Crystal & Case & Theory & Remark & Harmonic band position averaged over modes with intensities as weights [cm-1] \\
\hline
amorphous SiO2 with 4.1 OH per nm² & band of the bend of OH bonded to Si (mixed with the Si-O stretch of OH bonded to Si; motion of the slab's own bonds; the lower in wavenumber of 2 such; 2 modes per cell) at the reacting site after the step O-H* + O-Ru(C5H5)* → (O)2Ru* + CpH (earlier: RuCp2 binds at O-H and loses Cp as CpH), 1.5 nm² cell & rev-vdW-DF2 & such values missed their lab check in r2SCAN+rVV10; one small patch, and a learned potential made the glass; the product may have lower forms & 851 \\